First-principles data

With r²SCAN+rVV10, we obtain for the NbS$_2$–monolayer MoSi$_2$N$_4$ interface an unrelaxed W$_{sep}$ of 0.329 J/m^2, a height of the monolayer above the substrate surface of 3.278 Å, a WF of the contact of 6.282 eV and a ΔE$_{vac}$ on adding the sheet of -0.828 eV. Calculations on R-3m YOF(0001) on Fm-3m NiSi2(111) with r²SCAN+rVV10 (remark: this method missed its lab check) yield a film ε$_∞$,zz (z along the surface normal) of 3.11. With r²SCAN+rVV10 with HSE06 band edges, we obtain for monolayer WSi2N4 on HfSiS (remark: this method failed a lab check: a barrier's change between two contacts, against spectra) an E$_c$ − E$_F$ at the interface of 1.819 eV and an E$_F$ − E$_v$ at the interface of 0.875 eV. Calculations on LaZn$_4$ on a 3C-SiC(001) substrate with r²SCAN with HSE06 band edges (remark: this method failed its lab check) yield an E$_c$ − E$_F$ at the interface of 0.57 eV and an E$_F$ − E$_v$ at the interface of 1.65 eV.